Computed values

* isolated h-BN monolayer, one impact of a neutral 25 eV Ar atom, incident along the normal, aimed at a point 0.1 Å from the middle of the widest gap between the top atoms, on a line that passes 1.35 Å from N at the top and 1.38 Å from B at the top, slab at 0 K: r²SCAN molecular dynamics (remark: one trajectory, not a mean) maximum depth d<sub>max</sub> of Ar below the topmost host atom (negative above it) -0.71 Å, shortest distance reached between the projectile and any boron atom 1.83 Å, shortest distance reached between the projectile and any nitrogen atom 1.94 Å, highest single-atom boron recoil energy in the target 1.80 eV, highest single-atom nitrogen recoil energy in the target 3.21 eV
* fluorinated monoclinic HfO2(-111), with 18.3 F per nm², Si atom (bonded to H and 3 N) of intact adsorbed SiH(NMe2)3, coverage 0.76 per nm²: r²SCAN ΔSCF on r²SCAN+rVV10 geometries (remark: not checked against measurements; the surface is metastable, as it has a lower form; a bond of the surface opens) Si 2p3/2 CLS vs. Si bonded to H and 3 N in gas-phase SiH(NMe2)3 3.00 eV, initial-state part of the Si 2p3/2 shift (relative to Si bonded to H and 3 N in gaseous SiH(NMe2)3) 3.89 eV, final-state (screening) part of the Si 2p3/2 shift (relative to Si bonded to H and 3 N in gaseous SiH(NMe2)3) -0.89 eV
* single Bi atom adsorbed on Si(111) with a monolayer of H (one atop each top-layer Si atom): r²SCAN+rVV10 (remark: this method missed its lab check on metal adatoms; it has partly or wholly broken a bond of the surface) adsorption energy referenced to the isolated gas-phase atom (negative if bound) -1.094 eV
* MgO (space group Fm-3m), B substituting for Mg, charge 0, C3v symmetry, local vibrational mode: the highest of 2: r2SCAN meta-GGA (remark: its lab check passed, but had no case like this) isotopic shift Δν in the harmonic approximation (¹⁰B relative to ¹¹B at the B atom of the defect) 26.0 cm⁻¹
* surface reaction hfac(ads) + HCOOH(ads) → Hhfac(ads) + HCOO(ads) on Ir(100), Hhfac: hexafluoroacetylacetone (enol), hfac: hexafluoroacetylacetonate: RPBE//rev-vdW-DF2 (remark: not checked against measurements) ΔE<sub>rxn</sub> (species adsorbed separately) -0.44 eV
* O* + HCl* → OH* + Cl* on PtSi(011) (Si termination, cell axes b < a < c): r²SCAN+rVV10//rev-vdW-DF2 (remark: the same calculation in rev-vdW-DF2 missed its lab check; the surface itself rearranges) E<sub>a</sub> relative to separately adsorbed reactants 0.33 eV
* intermediate of the gas-phase ligand exchange Pt(acac)2 + SiCl4 → Pt(acac)Cl + SiCl3OC(CH3)(CHC(CH3)(O)), singlet, with both the old and the new bonds; acac: acetylacetonate: ωB97X-D3(BJ) Pt–O distance (bond broken in the reaction) 2.07 Å, Pt–O Mayer BO (bond cleaved in the reaction) 0.38, Si–Cl distance (bond broken in the reaction) 2.32 Å, Si–Cl Mayer BO (bond cleaved in the reaction) 0.68, d(Pt–Cl) for the bond formed by the reaction 2.29 Å, MBO(Pt–Cl) for the bond formed during the reaction 0.66
* amorphous mixed oxide of indium, gallium and zinc in the atomic proportions 3:1:2, O atom (bonded to 3 In and 1 Zn; 2.42 Å from the defect) at an O vacancy (charge +2; the missing O was bonded to 2 In and 1 Zn; nearest metals Zn at 2.2 Å, In at 2.6 Å, In at 2.6 Å, Zn at 2.9 Å and In at 3.1 Å): LAK on r²SCAN geometries (remark: such values missed their lab check; a learned potential made the glass) ¹⁷O NMR quadrupolar coupling parameter C_Q -1.18 MHz
* amorphous In-Ga-Zn oxide (In:Ga:Zn = 2:3:1), In atom (with a share of the trapped electrons; neighbours O at 2.10, 2.10, 2.29, 2.42 and 2.51 Å; nearest metal In at 2.88 Å; 3.04 Å from the defect) at interstitial H (charge -1; as a hydroxyl; nearest metals Ga at 2.5 Å, In at 2.6 Å, In at 2.7 Å, In at 3.0 Å and In at 3.2 Å): HSE06 ΔSCF on r²SCAN geometries (remark: not checked against measurements; a learned potential made the glass; it may ionize in a larger cell; metals trap two of the electrons, and in HSE06 such forms are almost never as stable as charge +1; without the cell's charged background, about 0.2 eV higher per unit of positive charge) In 3d core-level binding energy shift relative to the In average in the defect-free film -0.67 eV
* 4H-SiC (space group P63mc), Cd on Si's site, 4H polytype, charge 0, spin 1, on the hexagonal site of Si, about Cs symmetry, nucleus: Cd with 4 C at 2.11 to 2.20 Å, part of the defect, 2.18 Å from the atom with the most spin: PBEsol on HSE06 geometries (remark: the isotropic part lacks core polarization) ¹¹¹Cd isotropic hyperfine coupling constant 116 MHz, b(¹¹¹Cd) [A∥ = a + 2b] 34.5 MHz
* ZrO<sub>2</sub>:Sc (Pca2₁, 12.5% cation-site substitution, 3.12% of O sites vacant for charge balance), (001) growth plane, 0% biaxial strain, disorder represented by a single quasi-random Zr<sub>28</sub>Sc<sub>4</sub>O<sub>62</sub> supercell: r2SCAN meta-GGA (remark: not checked against measurements) mean strain-clamped static permittivity, electronic plus ionic 29.6, through-thickness static dielectric constant at fixed strain 39.7, mean optical dielectric constant 4.92, static relative permittivity ε<sub>r</sub> along the long axis a at constant strain 21.6, b-axis static k value at fixed strain 27.6, static k value along the polar c axis at fixed strain 39.7
* hydroxylated α-cristobalite SiO<sub>2</sub>(101) (single silanols, 4.9 OH/nm²), band of the Si-O stretch of OH bonded to Si (the higher in wavenumber of 2 such; one mode per cell) at the reacting site before the step Zn-O-H* + Hf(NMe2)4 → Zn-O-Hf(NMe2)3* + HNMe2 (earlier: ZnMe2 binds at O-H and loses Me as CH4, then H2O replaces the grafted group's Me with OH, releasing CH4), 1.6 nm² per periodic cell: DFT (PBEsol) (remark: not checked against measurements) out-of-plane IR intensity per cell 48 km/mol
* amorphous In-Ga-Zn oxide (In:Ga:Zn = 1:3:6), O atom (bonded to 4 Zn; 3.43 Å from the defect) at an O vacancy with one H 2.9 Å away (charge -1; as H on metal; the missing O was bonded to 1 Ga and 3 Zn; the metals nearest to the vacant site are Zn at 1.7 Å, Ga at 1.7 Å, Zn at 1.7 Å, Zn at 2.6 Å and Zn at 2.9 Å): LAK on r²SCAN geometries (remark: such values missed their lab check; a learned potential made the glass; metals trap two of the electrons, and in HSE06 such forms are almost never as stable as charge +1; the sign means little, as η is near 1) ¹⁷O NMR quadrupolar coupling parameter C_Q 1.20 MHz
* diamond(100)-(2×1) with 1 H per dimer carbon (2 per dimer), etch step (*C)2(*CH)CH + HCl(g) → (*C)2CHCl + *CH2 (HCl breaking the C-C dimer bond), A<sub>cell</sub> = 1.01 nm²: HSE06-D3(BJ)//r²SCAN+rVV10 with a ωB97M-V cluster correction (remark: r2SCAN+rVV10 missed its lab check on barriers; a higher saddle may lie on the way; the saddle covers only a later part of the step; the saddle covers only part of the step) reverse barrier height 0.70 eV
* an interstitial O2 molecule in amorphous In-Ga-Zn oxide (In:Ga:Zn = 1:1:2), mean over sites beside voids, Fermi level at the conduction band minimum, against O2 gas: HSE06 hybrid DFT (remark: a learned potential made the glass; not checked against measurements, and a related check on crystals missed; without dispersion) formation energy at charge -1 0.35 eV, formation energy at charge -2 -0.20 eV
* reaction Ti(CH3)Cl3* → Ti(CH2)Cl3* + H* on Al-terminated γ-TiAl(110) precovered with 3.7 CH3CH(CH2)CH3 per nm², slab cell with a surface area of 1.37 nm²: harmonic transition-state theory on optB88-vdW//rev-vdW-DF2 (remark: the same calculation in rev-vdW-DF2 missed its lab check on clean surfaces' barriers; the layer rearranges into a higher form than its reference, and a lower one may exist; the barrier may be too high, as the path starts above the reactants' lowest state; the surface itself rearranges; may include a further rebuilding of the surface; may be too fast, as any rise to the separated fragments isn't counted) log10 of the forward rate constant in s⁻¹ at 200 °C 9.2, log10 of the forward rate constant in s⁻¹ at 300 °C 10.0, log10 of the forward rate constant in s⁻¹ at 400 °C 10.5
* bare β-Si3N4(0001), C atom (bonded to O and Co, and to N of the surface; one of 2 alike) of intact adsorbed dicobalt hexacarbonyl tert-butylacetylene, coverage 0.67 per nm²: PBEsol ΔSCF on r²SCAN+rVV10 geometries (remark: not checked against measurements; the surface is metastable, as it has a lower form; partly dissociated, with a bond stretched by over 18%; at best metastable, as a reacted form is lower; a bond of the surface opens; less sure, as electrons probably drifted into a level that the hole pulls down) core-level C 1s binding-energy shift (relative to C bonded to O and Co in gaseous CCTBA, a mean over 6 such atoms) -1.02 eV
* amorphous mixed oxide of indium, gallium and zinc in the atomic proportions 3:1:1, O atom (bonded to 2 In and 1 Ga at 1.91 to 2.13 Å), pristine, quenched model 5: r²SCAN with semicore states (remark: such values missed their lab check; a learned potential made the glass) ¹⁷O NMR quadrupolar coupling parameter C_Q 5.59 MHz
* pristine (110) facet of W, ordered monolayer of the phosphonic acid C6H7O3P (R-PO(OH)2 → RPO3H* + ½ H2, R = phenyl), 4.04 molecules per square nanometre, with 2 in the computational cell: optB88-vdW on rev-vdW-DF2 geometries (remark: this kind of calculation missed its lab check; such changes were mostly too negative; noisy by about 0.05 eV; a ring has leant over, and binds through its carbons; a proton has passed between the heads, so the equation gives their average form) ΔΦ -0.48 eV
* amorphous mixed oxide of indium, gallium and zinc in the atomic proportions 1:3:2, Ga atom (bonded to 4 O at 1.83 to 1.89 Å), pristine, quenched model 6: r²SCAN with semicore states (remark: such values missed their lab check; a learned potential made the glass; the sign means little, as η is near 1) NQCC C_Q for Ga-71 -15.4 MHz
* amorphous mixed oxide of indium, gallium and zinc in the atomic proportions 2:1:3, O atom (bonded to 1 Ga and 2 Zn; 2.85 Å from the defect) at an O vacancy (charge 0; the missing O was bonded to 1 In, 1 Ga and 1 Zn; nearest metals Ga at 1.7 Å, Zn at 1.7 Å, In at 2.2 Å, In at 3.0 Å and Zn at 3.3 Å): r2SCAN meta-GGA (remark: such values missed their lab check; a learned potential made the glass) ¹⁷O NMR quadrupolar coupling parameter C_Q -3.91 MHz, electric-field-gradient (EFG) asymmetry η 0.76
* rupture of the Si–N linkage of Si(NHSiH<sub>3</sub>)<sub>2</sub>(OH)-NHSiH<sub>3</sub>, a molecular model of silicon nitride, by F⁻ together with NH<sub>4</sub>⁺ in aqueous medium, associative mechanism, 3 additional explicit waters, preformed etchant complex at 1 mol/L: ωB97M-V/C-PCM//B3LYP-D4 (remark: this method missed its lab check; ωB97M-V's Si-N barriers are far below those from measured etch rates) ΔG‡ at 25 °C (maximum rise in G from the reactants or any prior minimum) 49.7 kJ mol⁻¹, log10 of the Eyring rate constant per bond (s⁻¹) at 25 °C and 1 M preassociated etchant 4.1
* hydroxylated alpha-phase Al<sub>2</sub>O<sub>3</sub> (0001) with 15.3 × 10¹⁴ bridging OH groups per cm², O atom (in C4H10AlO; bonded to C and Al; accepting an H bond from O) of the adsorbed product of the step O-H* + AlMe2(OiPr) → O-AlMe(OiPr)* + CH4, surface coverage 0.73 nm⁻²: r²SCAN ΔSCF on r²SCAN+rVV10 geometries (remark: not checked against measurements; the product may have lower forms) O 1s binding energy shift relative to O bonded to C and Al in gas-phase AlMe2(OiPr) -2.17 eV, initial-state part of the O 1s shift (relative to O bonded to C and Al in gaseous AlMe2(OiPr)) -1.26 eV
* bare m-ZrO<sub>2</sub>(-111) with adsorbed CH<sub>3</sub>F, molecular adsorbate, areal density 0.75 nm⁻²: r²SCAN+rVV10 slab deformation energy 0.07 eV, adsorbate contribution to the deformation energy 0.03 eV, interaction energy of adsorbate and substrate frozen in their adsorbed geometries -0.85 eV, nonlocal correlation contribution to the adsorption energy (dispersion) -0.16 eV, change in zero-point energy upon adsorption 0.05 eV, highest adsorbate harmonic frequency 3163 cm⁻¹